Compound	Space group	System	Method	Remark	Result	experimental value
trigonal Ti2Nb3HfN6	P3m1	-	PET-OMAD-S (machine-learned potential)	-	elastic stiffness coefficient c44 126.8 GPa; ν_VRH 0.273; longitudinal acoustic velocity (polycrystalline average) 7.317 km/s; aggregate shear-wave velocity VS 4.088 km/s; Debye temperature (elastic) 624.5 K	-
tetragonal Li2Cs2OIBr	I4mm	-	DFT (r2SCAN)	-	E_form -1.6 eV/atom	-
hexagonal Rh2Ti	P63/mmc	-	N12	-	atomic volume 14 A^3/atom	-
cubic Cs2SCl6	Fm-3m	-	DFT (r2SCAN)	-	atomic volume 30 A^3/atom	-
tetragonal Fe5MnP	P4/mmm	-	DFT (PBEsol)	doubtful	E_form -0.2 eV/atom	-
AlB3N3As	Cm	-	PET-OMat-S (machine-learned potential)	-	atomic volume 11 A^3/atom	-
orthorhombic Ga2Al2PAs3	Pmm2	-	PET-OMAD-S (machine-learned potential)	without LO-TO splitting	highest-frequency Γ mode without LO–TO splitting 408 cm^-1	-
tetragonal WZnO4	I41/a	-	DFT (r2SCAN)	-	frequency of the highest optical mode at Γ in the computed cell 899.6 cm^-1	-
monoclinic SnIrTe	P21/c	-4.5% biaxial strain in (001), no Poisson relaxation	PET-OMat-S (machine-learned potential)	-	strain energy per atom 90.39 meV atom⁻¹; ⟨σ∥⟩ (tension positive) -15.35 GPa	-
monoclinic InLu3C2F4	Cm	-	r2SCAN+D3(BJ)	-	calculated smallest direct gap 1.694 eV	-
high-pressure clinoenstatite (MgSiO3)	C2/c	under 4 GPa	rigid-ion Morse (force field)	-	wavenumber of the lowest-lying optical phonon at the Brillouin zone centre (negative if imaginary) 162.9 cm^-1	-
cubic ZrY3O	Pm-3m	-	SevenNet-l3i5 (machine-learned potential)	-	E_form -1.1 eV/atom	-
tetragonal Ag2PSe4	I-42m	-	r2SCAN+rVV10+SOC	-	atomic volume 26 A^3/atom	-
monoclinic Tl2NaKI4	P2/m	+3% [100] uniaxial strain, lateral dimensions fixed	DFT (r2SCAN)	-	strain energy per atom 2.551 meV atom⁻¹; uniaxial stress (+ tensile, − compressive) 0.633 GPa	-
orthorhombic NbTaLi2O6	Amm2	-0.5% equibiaxial strain in (001)	DFT (r2SCAN)	without LO-TO splitting	highest-frequency Γ mode without LO–TO splitting 890 cm^-1	-
tetragonal YSi2NbO8	I-4m2	-	revTPSS	doubtful: it includes the strain energy of another functional's geometry	E_form -2.9 eV/atom	-
orthorhombic ZnCaGe	Cmcm	-	DFT (r2SCAN)	-	a-axis lattice constant 4.255 Å; b lattice parameter 7.371 Å; length of lattice vector c 8.270 Å; crystal density 4.560 g/cc; mean nearest-neighbour distance 2.708 Å; mean Ca–neighbor distance (12 nearest neighbors) 3.211 Å	-
orthorhombic Zn3Cd2S3Se2	Imm2	+3% equibiaxial strain in (010)	DFT-LDA	-	strain energy per atom 14.87 meV atom⁻¹; ⟨σ∥⟩ (tension positive) 3.551 GPa	-
rhombohedral Pt2ZnMgO6	R3	-	DFT (r2SCAN)	-	electron effective mass m* 1.32 m₀	-
trigonal Sn2ZrSr2BaO9	P3m1	-	DFT (r2SCAN)	-	electron effective mass m* 0.35 m₀	-
trigonal Zn5Hg3S5Se3	P3m1	+1.2% equibiaxial strain in (0001)	hybrid DFT (HSE06)	-	atomic volume 24 A^3/atom	-
hexagonal SiSn	P63mc	-0.5% equibiaxial strain in (0001)	DFT (PBEsol)	without LO-TO splitting	highest-frequency Γ mode without LO–TO splitting 349 cm^-1	-
tetragonal TiC	I4/mmm	-	hybrid DFT (HSE06)	-	DOS within ~0.4 eV of EF 0.099 states/eV per atom; frequency of the highest optical mode at Γ in the computed cell 626.7 cm^-1	-
SrTa2O6	C2/m	+3.6% shear strain between [100] and [010]	r2SCAN-L	-	calculated smallest direct gap 4.243 eV	unstrained SrTa2O6 (orthorhombic, Pnma): band gap 4.4 eV